Simulation summary

| Formula | Space group | Theory | Remark | E_form [eV/atom] | experiment |
|---|---|---|---|---|---|
| CaCu2Al2 | P4/nmm | hybrid DFT (HSE06) | doubtful: it includes the strain energy of another functional's geometry | -0.24 | - |
| Zn2SiO4 (zinc silicate) | I-42m | DFT (PBEsol) | - | -2.08 | Zn2SiO4 (R-3): formation enthalpy -1636.7 kJ/mol, or -2.4233 eV/atom (298 K) |
| ordered Nb2W0.5Mo2.5 | P4/mmm | DFT (PBEsol) | - | -0.11 | - |
| MgSc5Cu6 | Immm | DFT (r2SCAN) | - | -0.25 | - |
| Mg4VO5 | I4/m | optB88-vdW | not the ground state; doubtful: it includes the strain energy of another functional's geometry | -2.83 | - |
| ordered AlGaSe2Te0.5S0.5 | P1 | hybrid DFT (HSE06) | - | -0.81 | - |
| Ca4Ag3Bi | R-3m | hybrid DFT (HSE06) | - | -0.46 | - |
| Al2Mo3W2 | R-3m | hybrid DFT (HSE06) | - | -0.03 | - |
| Ta3Se4 | P63/m | DFT (PBEsol) | - | -0.77 | - |
| ordered Hf0.5Zr0.25Ti0.25Se2 | P2 | r2SCAN+D3(BJ) | - | -1.49 | - |
| WMo3Se4Te4 | Cm | rVV10 | - | -0.32 | - |
| La2RhSe | R-3m | OFR2 | doubtful: it includes the strain energy of another functional's geometry | -1.38 | - |
| Co2Pt3NiCuAu | P-1 | MACE-MPA-0 (machine-learned potential) | - | -0.03 | - |
| ordered Ni2AlSi2.5Ge0.5 | P1 | DFT (PBEsol) | - | -0.48 | - |
| hexagonal YGaO3 | P63cm | hybrid DFT (HSE06) | doubtful: it includes the strain energy of another functional's geometry | -2.91 | - |
| SrSeO4 | I41/a | rSCAN | doubtful: it includes the strain energy of another functional's geometry | -1.88 | SrSeO4 (P21/c): formation enthalpy -1143 kJ/mol (298 K) |